Crystal & Space group & Method & Average surface energy of the equilibrium crystal shape [J m⁻²] & Area fraction of the dominant facet family in the Wulff shape [%] & ECS flatness & Elongation of the equilibrium morphology & Particle sphericity from the Wulff construction & Energy of formation of a 5 nm nanocrystal [eV/atom] \\
\hline
Ba$_2$CoCu$_2$DyO$_7$ & Ima2, No. 46 & r²SCAN & 0.98 & 42 & 1.01 & 1.02 & 0.95 & -2.070 \\